| Compound | System | Theory | Spin population summed over all Hf atoms [electrons] | Spin population summed over all O atoms [electrons] | Spin population summed over all Ti atoms [electrons] |
|---|---|---|---|---|---|
| monoclinic HfO₂ | Ti–vacancy defect pair (TiHf–VO), S = 1/2 center of charge -1 and roughly C1 symmetry, on the O site coordinated by 3 Hf at 2.08 Å on average | DD-PBE0 on HSE06 geometries | -0.10 | 0.06 | 1.04 |